crystal  space group  system  theory  remark  result
(0001) surface of wurtzite CoO bearing 5.7 bridging OH groups per square nanometre, representing cobalt native oxide  -  reaction OH* + AcOH → OAc* + H2O (AcOH = acetic acid), 1.40 nm² periodic slab, gas held at 10 Pa  transition-state theory on r2SCAN+rVV10  not checked against measurements; an upper limit; with estimated vibrations  Arrhenius-form activation energy for release of the gaseous product from the surface at 250 °C 0.33 eV; log10 of the prefactor of desorption of the gaseous product in s⁻¹ at 250 °C 15.7; base-10 logarithm of the product desorption rate constant in s⁻¹ at 250 °C 12.6
InAs (indium(III) arsenide)  F-43m, no. 216  Sn_As at the (111) intrinsic stacking fault, q = -1, with respect to the same defect in the bulk on the polar fault's low-energy side  PBEsol on rescaled r2SCAN geometries (VASP)  not checked against measurements; uncertain by about 0.005 eV from the potential step across the fault  E_site (hexagonal stacking, 0.4 Å from the fault midplane toward the anion face) 0.019 eV; site energy at 3.1 Å from the fault center toward the cation face (hexagonal stacking) 0.028 eV; site energy E_site in cubic (ABC) stacking at a distance of 4.0 Å from the central plane of the fault in the anion-face direction 0.008 eV
amorphous In-Ga-Zn oxide (In:Ga:Zn = 1:3:2)  -  O atom (neighbours Ga at 1.89 Å (which has 3 O), Zn at 1.98 Å (4 O), Zn at 2.06 Å (5 O), Zn at 2.08 Å (5 O); 2.72 Å from the defect) at an O vacancy (charge 0; the missing O was bonded to 3 Ga; nearest metals Ga at 1.4 Å, Ga at 1.6 Å, Ga at 3.3 Å, Zn at 3.3 Å and Zn at 3.3 Å), 1 eV broadening, energy scale calibrated to ZnO's measured peak  r2SCAN with half a core hole  such values missed their lab check; a learned potential made the glass  oxygen K-edge XAS onset (0.25 Mb cross-section threshold) 531.62 eV; center of mass of the O K-edge XAS spectrum between 528 and 548 eV 539.07 eV; oxygen K-edge absorption peak energy (1st of 3 peaks) 534.6 eV; energy of the 2nd of 3 peaks in the O K-edge XANES 536.4 eV; O K-edge absorption peak energy (3rd of 3 peaks) 539.0 eV
individual Al atom on a free-standing 1H-TaS2 membrane with a single-atom Ta vacancy  -  as-landed position, N_sheet = 47 with PBC  rev-vdW-DF2  -  adatom-side work function 6.04 eV
β-Si3N4(0001) slab carrying 6.0 OH and 6.0 NH surface groups per nm²  -  tetrakis(dimethylamido)hafnium adsorbed, lateral cell area: 1.50 nm²  HSE06-D3(BJ)//r2SCAN+rVV10  not checked against measurements; the slab has a lower form  ΔE_ads for the molecularly adsorbed state (negative = stable) -1.03 eV
substitutional Rh on the Ru site in amorphous Ru37Ta37N26  -  averaged over the different sites  PBEsol on r2SCAN geometries  not checked against measurements; a learned potential made the glass; only 2 sites gave a value; sites were chosen for an easy hop of the host's atom  jump barrier into an adjacent ruthenium vacancy 1.26 eV
bare amorphous InGaZnO4  -  etch step *In + *OH + HBr(g) → *In-Br + H2O(g) (HBr turning OH into H2O, with its Br going to In; once the site has reacted with 1 HBr), 1.16 nm² cell  ωB97M-V//r2SCAN+rVV10  not checked against measurements; one patch of a glass that a learned potential made; other bonds change too; the reference surface relaxed to a lower form  Ea,rev (from the adsorbed products) 1.58 eV; overall activation energy with desorption included, taken as the largest climb from any state to a later one 1.38 eV
bare Al0.5Ga0.5As(110) surface  -  reaction PH3(g) → PH2* + H* (dissociative adsorption; PH2 goes to the Ga atom and H to the As atom) at two bonded surface atoms (bare Ga and bare As), 1.36 nm² slab cell  transition-state theory on r2SCAN+rVV10  this method missed its lab check on barriers; one random arrangement of the alloy  log10 r (r in s⁻¹ per free site), from the gas phase at 1 Torr and 400 °C -1.8; log10 r (r in s⁻¹ per free site), from the gas phase at 1 Torr and 550 °C -1.0; log10 r (r in s⁻¹ per free site), from the gas phase at 1 Torr and 700 °C -0.4; log10 of the surface reaction rate constant in s⁻¹, starting from the adsorbed state, at 400 °C 2.7; log10 of the surface reaction rate constant in s⁻¹, starting from the adsorbed state, at 550 °C 4.4; log10 of the surface reaction rate constant in s⁻¹, starting from the adsorbed state, at 700 °C 5.7
perovskite CaTiO3 with 1 Ga substituting for Ti and 1 H interstitial per 8 formula units  -  zero-stress geometry in P1, lowest-energy atomic arrangement found, axes chosen so that apc ≤ bpc ≤ cpc  DFT (LDA)  the same calculation in PBEsol on the r2SCAN+rVV10 structure missed its lab check  ε∞,aa 5.85; b-axis optical permittivity 5.90; ε∞ (E ∥ c) 5.81
layered hexagonal (held flat) AlN with Mg on 8.33% of the cation sites and Ti on 8.33% of the cation sites  -  clamped to the wurtzite phase's (0001) plane at -3% biaxial strain, one quasi-random Al40Mg4Ti4N48 cell  r2SCAN+rVV10  -  average volume per cation 18.51 Å3; c/a lattice parameter ratio 1.503; (σxx + σyy)/2 with z along the plane normal, tensile positive -54.8 GPa
amorphous SiO2 with 4.1 OH per nm², carrying the product of O-H* + Mo(NtBu)2(NMe2)2 → O-Mo(NtBu)2(NMe2)* + HNMe2  -  reaction Mo(NtBu)2(NMe2)* + H2 → MoH(NtBu)(NHtBu)(NMe2)*, 1.45 nm² cell, gas at 10 Pa  transition-state theory on HSE06-D3(BJ)//r2SCAN+rVV10  not checked against measurements; one patch of a glass that a learned potential made; the slab has a lower form; with estimated vibrations  base-10 logarithm of the unimolecular rate constant from the adsorbed state in s⁻¹ at 250 °C -3.7
L12 Pt3Zn  -  r2SCAN lattice parameters and atomic positions  r2SCAN + spin-orbit coupling + Boltzmann transport with a constant mean free path  the same calculation in r2SCAN missed its lab check  weak-field ordinary Hall coefficient at 295 K 0.032 ×10⁻¹⁰ m³/C